Q: What does r²SCAN give for Sr6RhPt (space group P-31c)?
A: The Rh 4d PDOS per atom integrated over occupied states is 9.2, the centre of gravity of the occupied Rh 4d states with respect to the Fermi energy is -1.64 eV, the Pt 5d PDOS per atom integrated over occupied states is 9.6 and the centre of gravity of the occupied Pt 5d states with respect to the Fermi energy is -2.92 eV.

Q: What does r²SCAN give for SrNbVO6 (space group P3)?
A: The mean Bader atomic volume of strontium is 17.5 Å^3, the mean Bader atomic volume of niobium is 9.3 Å^3, the mean Bader atomic volume of vanadium is 6.4 Å^3 and the mean Bader atomic volume of oxygen is 15.0 Å^3.

Task: estimate the r²SCAN result for Sc5Ru4Sn (space group P4/mmm).
Answer: second-order elastic constant C11 241 GPa, second-order elastic constant C12 73.5 GPa, second-order elastic constant C13 87.8 GPa, second-order elastic constant C33 175 GPa, second-order elastic constant C44 49.7 GPa and second-order elastic constant C66 46.2 GPa

Task: estimate the r2SCAN shifted to the HSE06 gap result for KZnRhF6 (space group Imma).
Answer: RI at 589 nm (along a) 1.58, RI at 589 nm (along b) 1.63 and n_c(589 nm) 1.56

Task: estimate the r²SCAN result for WRuB (space group Pnma).
Answer: W 5d PDOS per atom integrated over occupied states 4.8, centre of gravity of the occupied W 5d states with respect to the Fermi energy -3.18 eV, Ru 4d PDOS per atom integrated over occupied states 7.1, centre of gravity of the occupied Ru 4d states with respect to the Fermi energy -3.43 eV, B 2p PDOS per atom integrated over occupied states 2.5 and centre of gravity of the occupied B 2p states with respect to the Fermi energy -4.39 eV

Q: What does r²SCAN give for Sc3HfPd4 (space group R-3m)?
A: The ρλ along the worst axis is 12.3 ×10⁻¹⁶ Ω m².

Task: estimate the r²SCAN result for Cu9S5 (space group R-3m).
Answer: colour parameter L* 63, CIELAB a* -3, CIE 1976 b* coordinate 6 and CIELAB chroma 6

Q: What does r²SCAN give for CeSi (space group Pnma)?
A: The Ce 5d PDOS per atom integrated over occupied states is 2.3, the centre of gravity of the occupied Ce 5d states with respect to the Fermi energy is -2.04 eV, the Ce 4f PDOS per atom integrated over occupied states is 1.1, the centre of gravity of the occupied Ce 4f states with respect to the Fermi energy is -0.36 eV, the Si 3p PDOS per atom integrated over occupied states is 2.8 and the centre of gravity of the occupied Si 3p states with respect to the Fermi energy is -2.78 eV.

Task: estimate the r2SCAN+U shifted to the HSE06 gap result for Ra3CoTa2O9 (space group P-3m1).
Answer: refractive index perpendicular to the c axis at 589 nm 2.14 and n_c(589 nm) 2.12

Q: What does r²SCAN give for Y2Mg3Fe2 (space group Cmmm) (remark: With all its spins parallel, the crystal lies 10 meV per spin above this order in r2SCAN, which is far more than in the model. So its spins don't follow the model, and none of these values can be relied on)?
A: The ⟨μ_spin(Fe)⟩ including induced moments is 1.77 μB.

Task: estimate the r²SCAN result for Ca2Cu4ZnGe3 (space group P-4m2).
Answer: imaginary part of the dielectric constant due to interband transitions at 0.5 eV 86, imaginary part of the dielectric constant due to interband transitions at 0.75 eV 35, imaginary part of the dielectric constant due to interband transitions at 1 eV 26, imaginary part of the dielectric constant due to interband transitions at 1.25 eV 21, imaginary part of the dielectric constant due to interband transitions at 1.5 eV 16 and imaginary part of the dielectric constant due to interband transitions at 2 eV 10

Q: What does r²SCAN give for RbCuMnSe2 (space group I-4m2)?
A: The Cu NQCC (absolute value) is 1.60 MHz, the max. NQR freq. (Cu) is 0.801 MHz, the electric field gradient V_zz at Mn is 1.04 ×10²¹ V/m², the EFG asymmetry parameter η at the Mn site is 0.00, the Mn NQCC (absolute value) is 8.32 MHz and the max. NQR freq. (Mn) is 2.50 MHz.

Task: estimate the r2SCAN+rVV10 result for C3H10N2O5 (space group Pna21).
Answer: mean Bader atomic volume of carbon 5.2 Å^3, mean Bader atomic volume of hydrogen 2.8 Å^3, mean Bader atomic volume of oxygen 16.2 Å^3 and mean Bader atomic volume of nitrogen 15.8 Å^3

Task: estimate the r²SCAN result for Ta2RuPtSn2 (space group I-42d).
Answer: Ru NQCC (absolute value) 11.6 MHz, max. NQR freq. (Ru) 3.48 MHz, electric field gradient V_zz at Sn -6.21 ×10²¹ V/m² and EFG asymmetry parameter η at the Sn site 0.80

Q: What does r²SCAN give for ZrRh5Ga4 (space group P4/mmm)?
A: The R at λ = 450 nm is 47 %, the R at λ = 550 nm is 49 %, the R at λ = 633 nm is 52 % and the R at λ = 650 nm is 52 %.

Task: estimate the r²SCAN result for ZrRh4Zn2Sn (space group P4/mmm).
Answer: shear modulus 66.2 GPa, Young's modulus 178 GPa, Poisson's ratio ν 0.34, density 10.3 g/cm³, bulk modulus B 191 GPa and universal anisotropy index A^U 1.5

Q: What does r²SCAN give for BaPd4In2 (space group I4/mcm)?
A: The R at λ = 450 nm is 43 %, the R at λ = 550 nm is 50 %, the R at λ = 633 nm is 55 % and the R at λ = 650 nm is 55 %.

Task: estimate the HSE06 result for Ga(NH3)F3 (space group Aem2).
Answer: computed E_g^dir 7.77 eV and computed electronic band gap E_g with SOC included 7.68 eV

Task: estimate the r2SCAN+rVV10 result for BaEuMgSb2 (space group Cmc2_1).
Answer: average QTAIM charge of Ba 1.33 e, average QTAIM charge of Eu 1.25 e, average QTAIM charge of Mg 1.50 e and average QTAIM charge of Sb -2.04 e

Q: What does r²SCAN give for LaY2Ru (space group Pnma)?
A: The average QTAIM charge of La is 0.64 e, the average QTAIM charge of Y is 1.01 e and the average QTAIM charge of Ru is -2.66 e.

Q: What does r2SCAN+rVV10 give for AsP (space group C2/m)?
A: The B/G is 1.33, the speed of longitudinal sound waves is 4.53 km s⁻¹, the S-wave velocity V_S is 2.78 km s⁻¹, the mean sound velocity v_m is 3.07 km s⁻¹, the Debye temperature (Θ_D) is 341 K and the theoretical minimum κ_L is 0.78 W/m-K.

Task: estimate the r²SCAN result for Pd2V2O7 (space group C2/c).
Answer: computed E_g^dir 1.30 eV

Q: What does r²SCAN give for Li2BaU2S7 (space group I4/mmm)?
A: The magnetic moment per atom is 0.00 Bohr magnetons per atom.

Task: estimate the r²SCAN result for Ca3SnS4 (space group P4/mmm).
Answer: bandgap pressure coefficient α_P -58.2 meV/GPa, computed band-gap deformation potential dE_g/d ln V 3.52 eV, computed derivative of the smallest direct gap with respect to ln V 3.49 eV and bulk modulus B 60.6 GPa

Q: What does r²SCAN give for Ti2Ni2PtCuAl2 (space group P-4m2)?
A: The mean Bader atomic volume of titanium is 9.5 Å^3, the mean Bader atomic volume of nickel is 16.2 Å^3, the mean Bader atomic volume of platinum is 24.4 Å^3, the mean Bader atomic volume of copper is 16.8 Å^3 and the mean Bader atomic volume of aluminum is 7.3 Å^3.

Task: estimate the r2SCAN+rVV10 result for Bi(NO3)3 (space group P2_1/c).
Answer: Bi 6s PDOS per atom integrated over occupied states 2.0, centre of gravity of the occupied Bi 6s states with respect to the top of the valence band -8.04 eV, Bi 6p PDOS per atom integrated over occupied states 1.3, centre of gravity of the occupied Bi 6p states with respect to the top of the valence band -4.79 eV, N 2p PDOS per atom integrated over occupied states 1.8 and centre of gravity of the occupied N 2p states with respect to the top of the valence band -7.53 eV

Task: estimate the r2SCAN+rVV10 result for Ba4TiP4 (space group P-43n).
Answer: formation enthalpy -1.32 eV per atom

Task: estimate the r²SCAN result for Ge2ON2 (space group Imm2).
Answer: average QTAIM charge of Ge 2.28 e, average QTAIM charge of O -1.29 e and average QTAIM charge of N -1.63 e

Q: What does r²SCAN give for Nb3Ni3C (space group Fd-3m) (remark: metallic, and in good metals electrons carry most of the heat)?
A: The B/G is 1.99, the speed of longitudinal sound waves is 6.54 km s⁻¹, the S-wave velocity V_S is 3.59 km s⁻¹, the mean sound velocity v_m is 4.00 km s⁻¹, the Debye temperature (Θ_D) is 508 K and the theoretical minimum κ_L is 1.4 W/m-K.

Q: What does r²SCAN give for LaCuAl2 (space group Cmcm)?
A: The La 5d PDOS per atom integrated over occupied states is 2.3, the centre of gravity of the occupied La 5d states with respect to the Fermi energy is -1.83 eV, the La 4f PDOS per atom integrated over occupied states is 0.1, the centre of gravity of the occupied La 4f states with respect to the Fermi energy is -1.55 eV, the Cu 3d PDOS per atom integrated over occupied states is 9.7 and the centre of gravity of the occupied Cu 3d states with respect to the Fermi energy is -3.40 eV.

Task: estimate the r²SCAN result for Zr3Zn3Al2 (space group Cmcm).
Answer: ρλ along the worst axis 33.4 ×10⁻¹⁶ Ω m²

Q: What does r²SCAN give for CaMg3In9 (space group C2/m)?
A: The imaginary part of the dielectric constant due to interband transitions at 0.5 eV is 177, the imaginary part of the dielectric constant due to interband transitions at 0.75 eV is 101, the imaginary part of the dielectric constant due to interband transitions at 1 eV is 61, the imaginary part of the dielectric constant due to interband transitions at 1.25 eV is 44, the imaginary part of the dielectric constant due to interband transitions at 1.5 eV is 34 and the imaginary part of the dielectric constant due to interband transitions at 2 eV is 24.